Simulation summary

1. orthorhombic HgZn$_2$MgSe$_4$ in Pmm2, no. 25, $\mathrm{S_{Se}}$ (next to 2 Hg and 2 Zn), 1 out of 16: PBE+D3(BJ) (remark: doubtful: it includes the strain energy of another functional's geometry) substitution energy -0.29 eV
2. hexagonal MoSSe in P$\bar{6}$m2, no. 187, $\mathrm{P_{Se}}$, 1 out of 8: optB86b-vdW (remark: doubtful: it includes the strain energy of another functional's geometry) substitution energy 1.26 eV